| formula | space group | system | functional | E − E(Pm order, 50% unlike pairs) [meV atom⁻¹] |
|---|---|---|---|---|
| In3GaAl2N6 | #6 | Pm-type order, 38% pairs of dissimilar atoms | r²SCAN | -0.199 |